Simulation summary

According to HSE12s, the (10-10) surface of Ru2RhAl3 (space group P-3m1) (18.2 Å film) has a computed band gap of 0.00 eV.

At the r2SCAN level, lead replacing gallium in ordered In0.75Ga0.25Te (space group #65) (1 in 4) shows a density of states within about 0.4 eV of the Fermi level of 0.410 states/eV per atom.

At the BEEF-vdW level, the (001) surface of In3Te (space group Pnma) (16.1 Å film) (remark: doubtful: it includes the strain energy of another functional's geometry) shows a surface energy of 0.23 J/m².

According to optB88-vdW, Y2Rh3Cu (space group #166) has a density of states within about 0.4 eV of the Fermi level of 0.733 states/eV per atom.

According to optB86b-vdW, silicon replacing tellurium in tetradymite-type Sb2SeTe2 (1 in 14) (remark: doubtful: it includes the strain energy of another functional's geometry) has a substitution energy of 1.87 eV.

According to HSE06, tellurium replacing selenium in BaAg2SnS2Se2 (space group #5) (1 in 8) (remark: doubtful: it includes the strain energy of another functional's geometry) has a substitution energy of 0.55 eV.

According to MEAM (force field), MnCo5 (space group P4/mmm) has a shear modulus (Hill average) of 76.40 GPa, a Young's modulus (Hill average) of 201.9 GPa, an elastic constant C11 of 309.4 GPa, an elastic constant C12 of 108.5 GPa, an elastic constant C13 of 151.6 GPa and an elastic constant C33 of 253.4 GPa.

According to r2SCAN, P substituting for N in Y3NO3 (space group R-3m) (1 in 4) has a lattice constant a of 6.833 Å, a lattice constant c of 16.88 Å, a mean distance from the doped site to its 4 nearest neighbours of 2.624 Å and a change in volume per atom of 3.313 %.